DFT results

formula  symmetry  system  functional  remark  result
monoclinic hafnia  -  substitutional Sc on the Hf site, charge +1, spin 1, about C1 symmetry, nucleus: O with 1 Sc at 2.16 Å and 2 Hf at 2.16 to 2.23 Å, with the most spin  HSE  a lower, rearranged state exists  ¹⁷O hyperfine coupling (A$_{xx}$ + A$_{yy}$ + A$_{zz}$)/3 -22.5 MHz; axial component of the ¹⁷O hyperfine tensor, (A∥ − A$_{iso}$)/2 -61.0 MHz; eQV_zz/h at the ¹⁷O nucleus -14.5 MHz; EFG asymmetry parameter η 0.11; spin density integrated over the atom's Voronoi cell 0.823 electrons; PAW-sphere s spin population of the atom 0.012 electrons
corundum (aluminum oxide)  -  pair made of substitutional Mg on the Al site and substitutional Zn on the Al site, charge -1, spin 1/2, about C1 symmetry, nucleus: O with 3 Al at 1.82 to 1.96 Å and 1 Mg at 2.09 Å, 2.73 Å from the atom with the most spin  HSE  HSE06, which gave the structure, may spread the hole too far  ¹⁷O hyperfine coupling (A$_{xx}$ + A$_{yy}$ + A$_{zz}$)/3 -7.37 MHz; axial component of the ¹⁷O hyperfine tensor, (A∥ − A$_{iso}$)/2 -9.89 MHz; spin density integrated over the atom's Voronoi cell 0.056 electrons; PAW-sphere s spin population of the atom 0.001 electrons; local p-channel spin population (PAW-sphere projection) 0.050 electrons
monoclinic zirconium dioxide  P2$_1$/c  pair made of substitutional N on the O site and substitutional Ta on the Zr site, charge -1, spin 1/2, on the O site with 4 Zr at a mean 2.21 Å, about C1 symmetry, nucleus: O with 2 Zr at 2.07 to 2.14 Å and 1 Ta at 2.10 Å, 2.1 Å from the atom with the most spin  HSE  -  ¹⁷O hyperfine coupling (A$_{xx}$ + A$_{yy}$ + A$_{zz}$)/3 2.94 MHz; axial component of the ¹⁷O hyperfine tensor, (A∥ − A$_{iso}$)/2 -1.50 MHz; eQV_zz/h at the ¹⁷O nucleus -1.43 MHz; EFG asymmetry parameter η 0.38; spin density integrated over the atom's Voronoi cell 0.017 electrons; local p-channel spin population (PAW-sphere projection) -0.003 electrons